Calculated properties

HISS + transition-state theory with r2SCAN prefactors predicts that an O vacancy in amorphous InGaZnO4 (168-atom sample no. 8) (remark: a learned potential made the glass; not checked against measurements; corrected for the glass's own relaxation; a lower path may be missing) has a log10 of the defect's diffusivity in cm²/s (charge +2, at 100 °C) of -24.6, a log10 of the defect's diffusivity in cm²/s (charge +2, at 200 °C) of -19.5, a log10 of the defect's diffusivity in cm²/s (charge +2, at 300 °C) of -16.3 and a log10 of the defect's diffusivity in cm²/s (charge +2, at 400 °C) of -14.0.
r2SCAN + transition-state theory predicts that H at an interstitial site in amorphous In-Ga-Zn oxide (In:Ga:Zn = 2:1:1 at. ratio) (average over samples) (remark: a learned potential made the glass; the activation energy is too high, to judge by measurements) has a log10 of the defect's diffusivity in cm²/s (at 100 °C, Fermi level at the conduction band minimum, with trapping at charge -1) of -18.3, a log10 of the defect's diffusivity in cm²/s (at 200 °C, Fermi level at the conduction band minimum, with trapping at charge -1) of -14.7, a log10 of the defect's diffusivity in cm²/s (at 300 °C, Fermi level at the conduction band minimum, with trapping at charge -1) of -12.4 and a log10 of the defect's diffusivity in cm²/s (at 400 °C, Fermi level at the conduction band minimum, with trapping at charge -1) of -10.8.